Computed values

compound & space group & case & theory & mean electron mass [electron masses] \\
\hline
CuTaS$_3$ & Pnma & under uniaxial strain of -0.75% in the [001] direction & GGA-PBEsol & 0.79 \\
LuScTa$_2$O$_8$ & P2 & -0.75% equibiaxial strain in (001) & GGA-PBEsol & 1.54 \\
KSrHfBiO$_6$ & F-43m & - & r²SCAN & 0.37 \\
Al2GaInO6 & Cm, monoclinic & -1% axial strain in the [100] direction & GGA-PBE & 0.27 \\